First-principles data

Compound & Space group & Case & Method & Remark & Result \\
\hline
SiH$_3$Cl on Si-terminated CoSi$_2$(111) with 6.3 preadsorbed CH$_2$CHCH$_2$ per nm² & - & 1.12 nm² cell & rev-vdW-DF2 & the surface itself rearranges; the search may have missed a lower arrangement of the layer & net QTAIM charge on the adsorbate 0.00 e; ΔΦ (after minus before adsorption) -0.14 eV; largest harmonic frequency of the adsorbed species 2206 cm⁻¹ \\
initially bare α-MoO3(010), after adsorbing 10.8 HCl per nm² & - & 1.29 nm² cell & RPBE//r²SCAN+rVV10 & a rebuilt layer, which a real surface needn't reach; the slab may be too thin & vacuum-level shift ΔE$_{vac}$ from the unmodified surface, with the slab-interior potential as reference -0.52 eV \\
cubic CaF$_2$ & - & interstitial N (N$_{i}$) diffusion, path: the lowest for long-range travel, charge +1 & hybrid DFT (HSE06) & the supercell may bias an open shell's anisotropy; not checked against measurements & lowest eigenvalue of the saddle-point elastic dipole tensor relative to the orientation-averaged ground state (positive for lattice expansion) -2.8 eV; intermediate principal component of the activation elastic dipole, saddle point minus orientation-averaged ground state (positive if it expands the crystal) 1.1 eV; ΔP$_{max}$, largest principal elastic dipole of the transition state after subtracting the orientation-averaged ground-state dipole (positive for dilatation of the crystal) 1.1 eV \\
polar orthorhombic (Pca21) Hf$_{0.5}$Zr$_{0.5}$O$_2$ with Ho on 18.8% of the cation sites and compensating vacancies on 4.69% of the O sites & - & stress-free, one quasi-random Hf13Zr13Ho6O61 cell, single domain, axis 1 the long one and 3 along the polarization as counted from fluorite & r²SCAN+rVV10 & not checked against measurements; the polar phase is strongly distorted; a more distorted form of the stress-free polar phase is lower; functionals disagree widely & 33 component of the piezoelectric stress tensor e -0.14 C m⁻² \\
a shorted capacitor of polar (Pca21) Hf0.5Zr0.5O2 (111) between Ru(0001) electrodes & - & 6 cation planes thick, ordered alloy, hcp Ru strained to fit the film, abrupt single-domain model, polarization counted from cubic fluorite, with Nb in place of the metal of the electrode's first plane at its top interface, at the top electrode & TASK on r²SCAN+rVV10 geometries & the same calculation in r2SCAN+rVV10 missed its lab check; includes any change in the interface's bonding & Δφ$_{Bn}$ on switching P from pointing toward the electrode to pointing away from it -0.27 eV \\
non-polar orthorhombic (Pbcn) Hf0.5Zr0.5O2 & - & clamped to the polar phase's (011) plane at +3% biaxial strain, in its own lowest orientation, one quasi-random Hf16Zr16O64 cell & r²SCAN+rVV10 & - & ECN of Hf 5.9; mean bond length at Hf sites 2.085 Å; ECN of Zr 5.9; mean bond length at Zr sites 2.100 Å; ECN of O 2.9; mean bond length at O sites 2.092 Å \\
gas-phase dissociative electron attachment e⁻ + BCl2(hfac) → BCl(hfac)⁻ + Cl & - & hfac: hexafluoroacetylacetonato & PBE0-D3(BJ)//ωB97X-D3(BJ) & not checked against measurements & thermochemical threshold E$_{th}$(0 K) 0.51 eV \\
H-terminated diamond(111), with one H on each top C atom & - & ordered monolayer of the alkene C8H8 (C-H* + R-CH=CH2 → C-CH2CH2R*, R = phenyl), 4.56 molecules per nm², 2 per cell & r²SCAN+rVV10 on rev-vdW-DF2 geometries & this kind of calculation missed its lab check; such changes were mostly too negative & work function shift relative to the uncoated surface, from the vacuum potential step in the absence of band bending -0.19 eV \\
amorphous In-Zn mixed oxide with a molar In-to-Zn ratio of 5:1 & - & In atom (neighbours O at 2.11, 2.12, 2.17, 2.24 and 2.39 Å; H at 1.81 Å; nearest metal In at 3.29 Å; 1.81 Å from the defect) at interstitial H (charge -1; as H on metal; nearest metals In at 1.8 Å, In at 2.1 Å, In at 2.8 Å, In at 3.1 Å and In at 3.2 Å) & r²SCAN ΔSCF & not checked against measurements; a learned potential made the glass; usually not the lowest form at this charge; without the cell's charged background, about 0.2 eV higher per unit of positive charge & In 3d core-level shift (CLS) from the mean In binding energy in the pristine film -0.38 eV \\
amorphous In-Ga mixed oxide with a molar In-to-Ga ratio of 2:1 & - & O atom (bonded to 3 In and 1 Ga; 3.01 Å from the defect) at two interstitial H from a split H2 (charge 0; as one H on metal and a hydroxyl; the metals nearest to either H are In at 1.7 Å, Ga at 2.5 Å, In at 2.7 Å, In at 2.8 Å and In at 3.0 Å) & HSE06 on r²SCAN geometries & such values missed their lab check; a learned potential made the glass & C_Q (e²qQ/h) of ¹⁷O 2.46 MHz \\
amorphous Ga-Zn mixed oxide with a molar Ga-to-Zn ratio of 1:1 & - & Zn atom (with a share of the trapped electrons; neighbours O at 1.91 and 1.97 Å; nearest metal Ga at 2.41 Å; 2.61 Å from the defect) at interstitial H (charge -1; as a hydroxyl; nearest metals Zn at 2.4 Å, Ga at 2.5 Å, Ga at 2.6 Å, Zn at 2.6 Å and Ga at 2.9 Å) & LAK ΔSCF on r²SCAN geometries & not checked against measurements; a learned potential made the glass; metals trap two of the electrons; without the cell's charged background, about 0.2 eV higher per unit of positive charge & Zn 2p core-level shift (CLS) from the mean Zn binding energy in the pristine film 0.05 eV \\
Ta$_4$N$_5$ & I4/m & V in solid solution, rich limits set by the pure elements or spontaneous vacancies, ignoring other compounds & PBEsol on r²SCAN geometries & not checked against measurements & equilibrium interstitial diffusion activation energy Q in the Ta-rich limit, measured from its lowest-energy site 5.18 eV; equilibrium interstitial diffusion activation energy Q in the N-rich limit, measured from its lowest-energy site 7.64 eV \\
COOH adsorbed on Rh(111) precovered with 1.9 acac per nm² & - & 1.57 nm² cell, acac: acetylacetonate & rev-vdW-DF2 & this method missed its lab check on clean surfaces; the clean surface's cell may differ in width & shift in adsorption energy vs. the clean surface (positive if weaker) -0.36 eV \\
amorphous SiO$_2$ with a surface OH density of 4.1 nm⁻² & - & reaction O-H* + O-Si(OH)3* → (O)2Si(OH)2* + H2O (condensation; following O-H* + SiCl4 → O-SiCl3* + HCl and then O-SiCl3* + H2O → O-SiCl2(OH)* + HCl and then O-SiCl2(OH)* + H2O → O-SiCl(OH)2* + HCl and then O-SiCl(OH)2* + H2O → O-Si(OH)3* + HCl; the grafted Si is bonded to one O of the surface), 1.45 nm² cell & HSE06-D3(BJ)//r²SCAN+rVV10 & not checked against measurements; one patch of a glass that a learned potential made & largest minimum-to-saddle energy rise 1.12 eV; reverse-direction barrier height, max rise from a minimum to a saddle 0.86 eV \\
the aqueous cleavage of the Zn-O bond of Zn(OH)(H2O)2-OSn(OH)3 (a cluster model of an oxide of In, Ga, Zn or Sn, such as IGZO or ITO) by HF with H3O⁺ & - & 3 further explicit waters, etchant at 1 mol/L, its parts already together, a path on which the metal first binds the new group & ωB97M-V/C-PCM//B3LYP-D4 & this method missed its lab check; includes the metal's uptake of water; the metal may hold too few waters; forms with a further bridge, which can be much lower, were left out & ΔG$_{PC}$ relative to isolated reactants (T = 25 °C) -165.6 kJ/mol \\
Ni$_3$Si & Pm-3m & interstitial In (In$_{i}$) diffusion & DFT (r2SCAN) & - & Q$_{Bader}$(In), lowest-energy state 0.63 e; magnetic moment of In in the lowest-energy state 0.01 Bohr magnetons; defect relaxation volume in the ground state 28.8 Å^3; shortest In-Ni distance in the lowest-energy state 2.54 Å; shortest In-Si distance in the lowest-energy state 2.71 Å \\
tetragonal SrTiO$_3$ & - & Ti-site vanadium, net spin 0 μB at charge +1 and 1 μB at charge 0 & HISS + one-dimensional multiphonon theory with HSE06 coupling & the carrier changes its orbital on the way; depends on the cell's size; may include a distortion of the host itself; such values missed their lab check badly, and real capture can be far faster & direct MPE hole capture cross section at room temperature (initial charge 0) 1.6e-17 cm² \\
bare m-ZrO$_2$(001) surface & - & ordered monolayer of the phosphonic acid C10H6F17O3P (R-PO(OH)2 → RPO3H* + H*, R = 1H,1H,2H,2H-perfluorodecyl, H* on a surface anion), 3.73 molecules per nm², 1 per cell & optB88-vdW on rev-vdW-DF2 geometries & this kind of calculation missed its lab check; such changes were mostly too negative; the surface may rebuild to a lower form & work function shift relative to the uncoated surface, from the vacuum potential step in the absence of band bending 0.43 eV \\
cubic Y$_2$O$_3$ & - & Ge$_{Y}$–V$_{O}$ complex, charge 0, spin 1/2, on the Y site with 6 O at a mean 2.28 Å, about C1 symmetry, nucleus: Y with 5 O at 2.21 to 2.30 Å, 3.79 Å from the atom with the most spin & hybrid DFT (HSE06) & this charge is never the stable one; the isotropic part lacks core polarization & ⁸⁹Y Fermi contact coupling a$_{iso}$ -54.4 MHz; ⁸⁹Y dipolar hyperfine coupling constant T (A∥ = A$_{iso}$ + 2T) -4.91 MHz \\
chemisorbed atomic H layer on the Ru(10-11) surface & - & 15.1 H atoms/nm² & rev-vdW-DF2 & this method missed its lab check on pure metals & E$_{ads}$ per H atom (reference ½ H$_2$ gas, exothermic < 0) -0.53 eV \\
(110)-oriented W surface carrying 50% of a monolayer of O in threefold hollows with 2×1 ordering & - & reaction NH3 → NH2* + H* (dissociative adsorption), 1.13 nm² cell & transition-state theory on rev-vdW-DF2//r²SCAN+rVV10 & r2SCAN+rVV10 missed its lab check on barriers & log10 of the rate coefficient in s⁻¹ for crossing the barrier out of the adsorbed state at 400 °C 5.6 \\
α-Ge & - & Bi$_{Ge}$–S$_{Ge}$ complex, at the measured lattice, charge 0, spin 1/2, about Cs symmetry, nucleus: Ge with 4 Ge at 2.45 Å, 4.0 Å from the atom with the most spin, mean of 2 alike & PBEsol on HSE06 geometries & this charge is never the stable one; sensitive to the k-mesh & local spin population from Voronoi analysis 0.037 electrons \\
zircon-type HfSiO$_4$ & - & B$_{Si}$–H$_{i}$ complex, charge -1, spin 1/2, about C1 symmetry, nucleus: Hf with 8 O at 2.10 to 2.35 Å, 3.41 Å from the atom with the most spin & hybrid DFT (HSE06) & this charge is never the stable one & local spin population from Voronoi analysis 0.019 electrons; net s-electron spin within the atom's projector augmented-wave sphere 0.001 electrons; atomic p spin population ρ$_p$ (PAW sphere) 0.001 electrons; d-orbital spin population in the atom's PAW sphere 0.017 electrons \\
h-BN & P6$_3$/mmc & Si$_{B}$–H$_{i}$ complex, at the measured lattice, charge +1, spin 1/2, about Cs symmetry, nucleus: N with 1 H at 1.03 Å, 2 B at 1.52 Å and 1 Si at 1.80 Å, 1.8 Å from the atom with the most spin & r²SCAN on HSE06 geometries & this charge is never the stable one & quadrupolar coupling constant C$_Q$ for nitrogen-14 1.88 MHz; local spin population from Voronoi analysis 0.060 electrons \\